1. α-cristobalite SiO2(101) with 4.9 single silanols per nm², reaction O-GaMe2* + H2O → O-GaMe(OH)* + CH4 (co-reactant's ligand exchange; following O-H* + GaMe3 → O-GaMe2* + CH4; the grafted Ga is bonded to one O and one OH of the surface), 1.63 nm² cell: r²SCAN+rVV10 length of the new Ga-O bond in the product 1.79 Å, length of the new H-O bond in the product 0.99 Å